Relaxed structures from a DFT study of Ti on Si's site near the interface of SiO2 on Si3N4

They can include metastable forms and reference structures, such as a clean host or a free molecule. Learned potentials proposed many of the starting structures, and made any amorphous part.

A periodic cell (H22N162O150Si193Ti), relaxed in HSE06:
528
Lattice="11.3 11.3 0 -11.3 11.3 0 0.0291 0.0511 25.4063" pbc="T T T"
Si 1.046 7.969 0.002
O 8.46 8.913 0.066
O -4.993 10.149 0.135
Si -4.437 8.626 0.243
O 6.315 10.173 0.154
O -2.259 5.88 0.344
Si 6.914 8.667 0.277
Si -8.079 9.733 0.299
Si 3.221 9.756 0.316
O -0.817 10.595 0.333
O 10.559 10.615 0.323
N 1.807 6.511 0.356
N -0.581 7.882 0.443
O -2.283 17.219 0.357
N 1.805 17.769 0.354
N -0.561 19.177 0.448
Si -1.681 2.243 0.681
Si -1.662 13.563 0.7
O 5.009 5.956 0.751
N -7.094 8.375 0.803
N 4.211 8.411 0.823
O 5.007 17.222 0.791
O -0.227 2.937 0.903
N 1.678 9.301 0.883
N 1.692 20.562 0.881
Si 1.13 1.997 1.005
O -0.212 14.258 0.952
N -7.519 11.151 1.076
N 3.782 11.17 1.099
Si 1.156 13.332 1.069
Si -5.173 16.127 1.058
Si 6.138 16.099 1.084
Si 3.471 3.869 1.244
N -2.995 3.097 1.302
Si -5.788 10.921 1.274
Si 5.513 10.931 1.297
N -2.995 14.411 1.287
Si 3.486 15.137 1.339
Si -1.281 6.613 1.405
Si -1.284 17.927 1.414
O 2.542 2.571 1.522
N -5.036 12.355 1.6
N 6.274 12.354 1.639
O 2.559 13.85 1.689
N -6.221 14.837 1.672
N 5.096 14.824 1.738
N -4.671 7.971 1.831
N 6.633 7.992 1.848
N -2.04 12.187 1.838
N 9.266 12.167 1.827
Si -0.685 11.14 1.891
Si 10.638 11.142 1.889
N -0.078 5.518 2.001
Si 1.541 6.149 1.966
N -0.093 16.817 2.008
Si 1.529 17.438 1.975
Si -3.532 12.916 2.07
Si 7.784 12.903 2.094
N 0.69 0.9 2.217
N 0.675 12.191 2.221
N 2.733 4.97 2.311
N 2.719 16.269 2.346
N -4.174 5.289 2.425
Si -6.263 8.429 2.373
Si 5.042 8.447 2.386
N -4.193 16.601 2.415
Si 1.307 9.21 2.582
Si 1.312 20.497 2.574
Si -5.797 13.486 2.684
Si 5.528 13.472 2.739
Si -3.251 3.902 2.807
N -6.094 10.072 2.793
N 5.209 10.084 2.816
Si -3.272 15.211 2.793
N -2.144 7.107 2.891
H -1.024 9.061 2.945
N -0.317 9.782 2.858
Si -7.546 11.034 2.869
Si 3.759 11.042 2.893
N -2.148 18.413 2.9
H -1.022 20.368 2.945
N -0.307 21.081 2.853
Si -3.9 6.928 2.95
Si -3.904 18.235 2.956
N 1.482 7.559 3.082
N 1.478 18.849 3.083
N -4.246 13.872 3.394
N 7.087 13.86 3.426
Si -0.302 4.622 3.451
H 3.616 6.927 3.471
N -8.912 10.193 3.506
N 2.387 10.199 3.516
Si -0.323 15.922 3.457
H 3.612 18.217 3.472
N -7.01 12.594 3.597
N 4.31 12.584 3.643
N 0.901 3.429 3.717
N -1.792 3.853 3.739
N -6.894 7.5 3.687
N 4.408 7.508 3.691
N 0.873 14.729 3.745
N -1.816 15.155 3.732
Si 0.72 1.703 3.82
Si 2.405 4.248 3.823
Si 0.707 12.998 3.833
Si 2.377 15.543 3.855
H -1.558 1.885 4.098
H -1.573 13.173 4.098
N -0.823 1.291 4.445
Si -1.64 6.715 4.528
N -0.836 12.585 4.451
Si -1.647 18.019 4.534
N -0.132 5.998 4.641
N -4.475 7.379 4.575
N 6.825 7.383 4.582
N -0.141 17.299 4.645
N 2.425 5.671 4.713
Si 1.35 6.921 4.721
N 2.413 16.971 4.735
Si 1.341 18.221 4.727
N -9.335 12.446 4.899
N 1.959 12.446 4.908
N 3.443 3.531 4.98
N 3.425 14.829 5.003
N -2.86 5.554 5.105
Si -9.404 10.722 5.094
Si 1.893 10.721 5.103
Si -7.771 13.168 5.091
Si 3.522 13.167 5.113
N -2.866 16.857 5.111
Si -6.057 7.207 5.155
Si 5.243 7.212 5.159
H -3.898 13.768 5.196
H 7.427 13.767 5.203
Si -2.276 15.32 5.45
Si -2.261 4.024 5.457
N 0.326 10.412 5.673
N 0.328 21.716 5.669
N -2.035 7.777 5.839
Si -1.018 11.607 5.78
Si 10.287 11.613 5.774
N -2.037 19.078 5.846
Si 3.31 4.99 5.948
Si -3.514 6.847 5.915
N -3.245 14.01 5.95
Si -3.516 18.149 5.922
N 4.867 5.669 6.017
N 8.072 14.014 5.962
Si 3.307 16.293 5.963
N 4.868 16.966 6.015
N 1.864 7.691 6.211
N -8.23 10.141 6.235
N 3.069 10.14 6.243
N 1.856 18.997 6.214
N -2.38 10.678 6.271
N 8.923 10.683 6.268
H -0.449 5.01 6.373
H -5.749 10.666 6.419
H 5.551 10.669 6.425
H -0.457 16.295 6.358
N -6.238 8.273 6.551
N 5.064 8.276 6.555
N -1.13 15.595 6.646
N -1.125 4.312 6.659
N -7.119 12.833 6.67
N 4.176 12.832 6.687
Si -7.946 8.523 6.795
Si 3.356 8.521 6.798
Si -2.007 9.081 6.888
Si -2.007 20.386 6.888
Si -7.022 11.131 6.964
Si 4.278 11.129 6.972
N -0.569 0.85 7.314
N -0.572 12.147 7.318
N 2.283 5.164 7.361
N -4.297 6.553 7.389
Si 0.351 10.635 7.38
N 2.283 16.47 7.374
Si -5.509 16.571 7.427
Si 5.794 16.571 7.426
N -4.299 17.854 7.395
Si 0.354 21.938 7.375
Si -3.833 13.786 7.543
Si 7.472 13.79 7.55
N -5.237 14.842 7.644
N 6.065 14.842 7.647
Si 1.836 6.787 7.738
N -3.608 9.158 7.731
N 7.692 9.162 7.73
Si -3.322 10.892 7.743
Si 7.98 10.896 7.741
Si 1.832 18.093 7.742
Si -4.974 8.132 7.844
Si 6.327 8.135 7.847
N -0.544 9.279 7.947
N -4.506 12.167 7.91
N 6.796 12.17 7.914
N -0.542 20.584 7.945
N -9.669 11.507 8.137
N 1.629 11.505 8.14
Si -6.621 13.844 8.078
Si 4.679 13.846 8.087
Si -1.044 3.794 8.246
Si -1.046 15.09 8.237
N 0.589 3.156 8.27
N 3.17 7.685 8.325
N 0.588 14.455 8.267
N 3.168 18.992 8.324
Si 0.533 1.492 8.408
Si 0.532 12.791 8.41
N -2.37 2.715 8.506
N -2.373 14.011 8.498
Si 1.962 4.062 8.623
Si 1.958 15.362 8.629
N -7.088 10.845 8.691
N 4.213 10.842 8.699
N 4.906 5.538 8.847
N 4.907 16.842 8.844
N 0.588 6.946 8.935
N -8.031 14.383 8.874
N 3.268 14.387 8.88
N 0.586 18.252 8.94
N -2.426 11.159 9.182
N 8.877 11.16 9.181
Si -5.638 11.669 9.228
Si 5.663 11.669 9.232
Si 0.24 8.598 9.294
Si 0.239 19.905 9.295
Si 4.304 7.012 9.438
Si -8.708 10.969 9.427
Si 2.591 10.967 9.43
Si 4.301 18.315 9.435
N -5.679 8.144 9.458
N 5.622 8.143 9.459
N -1.075 4.858 9.59
Si -1.893 12.755 9.574
Si 9.41 12.755 9.576
N -1.076 16.156 9.58
H -6.02 16.279 9.603
H 5.278 16.283 9.601
N -6.205 13.157 9.7
N 5.093 13.156 9.706
N 1.69 9.544 9.859
N 1.69 20.849 9.86
N -0.21 1.263 9.966
N -0.213 12.564 9.967
H -1.914 4.817 10.148
H -1.933 16.149 10.112
N 1.717 4.832 10.155
Si 0.253 5.739 10.198
N 1.708 16.13 10.16
Si 0.247 17.039 10.197
N -4.835 10.648 10.291
N 6.468 10.645 10.292
Si -7.734 13.594 10.408
Si 3.562 13.594 10.411
Si -3.25 11.179 10.671
Si 8.053 11.177 10.671
N -8.891 12.293 10.661
N 2.405 12.291 10.663
Si -5.427 9.137 10.836
Si 5.875 9.134 10.837
N -0.393 8.674 10.886
N -0.395 19.981 10.887
N 3.873 6.487 11.032
H -2.498 7.03 11.041
N -2.859 12.875 10.971
N 8.443 12.872 10.973
N 3.865 17.789 11.027
H -2.498 18.336 11.025
Si 2.934 5.019 11.344
Si 2.927 16.32 11.345
Si 0.653 0.856 11.365
Si 0.649 12.155 11.367
Si 1.175 9.206 11.457
Si 1.174 20.51 11.458
N -7.63 14.771 11.707
N 3.664 14.772 11.707
N -0.125 6.248 11.835
Si -1.324 7.532 11.766
N -0.13 17.551 11.833
Si -1.328 18.834 11.76
O -4.245 8.744 11.914
O 7.057 8.737 11.913
N -6.822 9.165 11.906
N 4.481 9.161 11.907
N -2.593 10.758 12.226
N 8.71 10.754 12.225
Si -7.534 7.633 12.31
Si 3.77 7.63 12.315
N -10.349 10.675 12.267
N 0.949 10.671 12.266
N 2.044 8.012 12.392
N 2.041 19.314 12.392
Si -2.218 12.471 12.483
Si 9.086 12.467 12.483
N -0.51 1.591 12.59
N -0.513 12.889 12.592
O 2.239 5.415 12.772
O 2.235 16.718 12.774
Si 1.16 6.613 12.927
O 5.596 16.034 12.936
Si 1.155 17.917 12.927
Si -3.857 9.935 12.995
Si 7.447 9.93 12.992
N -5.207 11.057 13.025
N 6.096 11.053 13.024
O -5.701 16.027 12.959
Si 4.522 14.826 13.25
N -1.689 8.159 13.317
Si -6.68 10.235 13.306
Si 4.619 10.233 13.303
Si -6.783 14.824 13.259
N -1.701 19.454 13.312
H -1.118 8.972 13.521
O -8.028 11.114 13.506
O 3.271 11.113 13.502
H -1.13 20.266 13.518
O -5.902 13.529 13.592
O 5.409 13.534 13.577
N -6.644 7.051 13.747
O -3.264 12.943 13.658
O 8.042 12.938 13.659
N 4.652 7.048 13.759
Si -9.589 10.746 13.786
Si 1.71 10.742 13.784
Si -5.293 5.96 13.909
O -3.847 6.75 13.884
Si -4.791 12.441 13.947
Si 6.512 12.44 13.941
Si -5.305 17.25 13.941
O -3.854 18.033 13.922
Si 0.116 1.881 14.132
Si 0.112 13.176 14.135
O 1.163 3.098 14.216
O 1.161 14.392 14.218
O 0.844 6.882 14.505
Si -2.89 7.937 14.515
O 0.838 18.19 14.505
Si -2.892 19.232 14.521
O 3.584 3.722 14.616
N -3.728 9.439 14.644
N 7.571 9.435 14.641
O -10.353 11.877 14.61
O 0.943 11.87 14.609
O 3.591 15.013 14.609
O 1.517 9.427 14.669
O 1.516 20.731 14.671
N -6.446 9.544 14.89
N 4.851 9.543 14.886
O -1.053 2.131 15.195
Si -6.78 7.917 15.237
Si 4.517 7.92 15.246
O -1.059 13.423 15.199
O -5.101 5.162 15.317
Si 2.231 3.294 15.432
Si 1.532 8.023 15.45
Si 2.238 14.588 15.427
O -5.143 16.456 15.359
O -4.899 11.828 15.46
O 6.398 11.829 15.454
Si 1.532 19.327 15.45
Si -5.012 10.191 15.625
Si 6.287 10.191 15.613
O 3.049 7.637 15.834
O 3.051 18.933 15.821
O -2.195 7.755 15.959
O -2.175 19.063 15.956
O -5.67 7.396 16.326
O 5.626 7.402 16.34
O -8.892 13.183 16.264
O 2.399 13.176 16.261
O 1.529 4.375 16.472
O 1.553 15.684 16.46
Si -4.973 5.966 16.709
Si -4.973 17.277 16.738
Si -1.062 1.978 16.795
O -0.804 5.795 16.836
Si -1.061 13.286 16.8
O -0.786 17.095 16.831
O 0.812 8.24 16.87
O 0.825 19.547 16.876
Si -2.009 6.789 17.238
O -5.151 9.974 17.239
O 6.147 9.961 17.221
O 8.746 12.843 17.157
O -2.561 12.901 17.184
Si -1.991 18.09 17.23
O 0.083 0.96 17.281
O -3.484 6.099 17.337
O 0.07 12.246 17.279
O -3.466 17.401 17.32
Si 0.202 4.666 17.404
Si -9.612 12.198 17.39
Si 1.677 12.188 17.385
Si 0.23 15.972 17.396
O -0.723 3.362 17.516
O -9.333 10.578 17.5
O 1.959 10.565 17.5
O -0.686 14.663 17.511
O 5.468 16.416 17.736
O -5.799 16.469 17.83
Si 1.207 9.237 18.098
Si 1.218 20.549 18.102
O -6.621 14.101 18.369
O 4.674 14.089 18.382
Si 7.964 13.071 18.54
Si -5.46 10.776 18.62
Si 5.821 10.759 18.597
Si -3.331 13.107 18.577
O 7.27 14.534 18.59
O -1.65 7.509 18.66
O -0.212 9.686 18.737
O -4.455 12.003 18.708
O 6.823 11.987 18.692
O -9.033 12.869 18.75
O 2.256 12.86 18.743
O -4.039 14.562 18.673
Si 5.799 15.202 18.733
O -1.636 18.803 18.654
O -0.205 20.987 18.744
O -6.91 11.476 18.781
O 4.371 11.457 18.751
Si -5.521 15.214 18.791
O 0.562 5.091 18.909
O 0.598 16.388 18.898
Si 3.822 12.935 19.134
Si -7.468 12.956 19.143
O 2.064 8.353 19.189
O 2.097 19.692 19.189
Si -1.331 20.137 19.544
Si -1.327 8.838 19.551
O -2.25 12.795 19.727
O 9.036 12.756 19.697
O -2.738 9.574 19.784
O 8.546 9.562 19.753
O -5.26 9.839 19.933
O 6.014 9.803 19.896
O 5.74 15.925 20.168
O 3.839 17.869 20.226
O 3.808 6.545 20.275
O -5.672 15.852 20.262
Si 0.702 4.936 20.506
Si 2.468 7.451 20.491
Si 0.743 16.264 20.499
Si 2.502 18.77 20.48
O 1.818 3.786 20.71
O -7.365 13.447 20.68
O 3.921 13.396 20.677
O 1.848 15.107 20.728
Si 7.344 9.809 20.825
Si -3.93 9.835 20.863
O 1.314 17.735 20.922
O 1.292 6.4 20.965
O -0.694 8.74 21.057
Si 4.843 16.908 21.083
O -0.726 20.038 21.059
Si 4.785 5.589 21.167
Si 8.904 12.262 21.232
O -0.674 4.482 21.286
Si -2.334 12.284 21.258
O -0.64 15.834 21.286
Si 3.078 3.212 21.537
O -3.636 11.317 21.506
O 7.605 11.292 21.468
Si 3.139 14.534 21.513
O 10.168 11.336 21.624
O -1.068 11.351 21.619
O 2.83 8.465 21.709
O 2.856 19.768 21.716
O -5.497 6.52 21.981
O 5.797 6.48 22.03
O -4.026 8.695 22.01
O 7.251 8.669 21.969
O -2.332 13.699 22.049
O 8.827 13.696 21.99
O 4.002 15.831 21.961
O 3.869 4.557 22.07
Si -0.472 9.949 22.147
Si -0.5 21.247 22.147
Si -1.322 3.469 22.427
O 1.099 10.259 22.401
O 1.079 21.558 22.37
Si -1.248 14.845 22.461
O -8.735 13.644 22.773
O 2.668 13.756 22.822
O -0.154 2.442 22.871
Si -4.478 7.385 22.878
Si 6.827 7.389 22.886
Si -9.135 9.213 22.962
Si 2.18 9.206 22.977
O -0.004 13.978 22.996
O -3.202 6.46 23.276
O -3.182 17.777 23.26
O -1.177 9.45 23.507
O -1.188 20.747 23.518
Si 1.243 2.727 23.603
O -1.98 4.274 23.678
O 1.205 4.361 23.714
Si 1.413 14.236 23.686
O -1.952 15.626 23.696
O 1.285 8.116 23.801
O 1.46 15.914 23.756
O 1.272 19.445 23.798
O 3.789 6.793 23.917
O 3.679 17.84 24.012
O -8.097 9.835 24.054
O 3.202 9.848 24.069
Ti 2.465 5.568 24.3
Si -2.954 5.333 24.429
N -5.181 7.778 24.391
N 6.206 7.819 24.423
Si -2.95 16.668 24.431
Si 2.547 16.799 24.59
H -1.747 13.125 24.736
H 9.492 13.103 24.723
O 1.368 1.705 24.856
O 1.503 13.189 24.918
O -4.367 4.756 25.024
O -4.363 16.075 25.006
O 3.378 4.29 25.092
Si -6.588 7.163 25.134
Si 4.759 7.242 25.129
Si -1.351 9.273 25.099
Si -1.305 20.593 25.117
O 3.36 15.534 25.196
O -2.864 8.876 25.36
Si 1.089 19.287 25.39
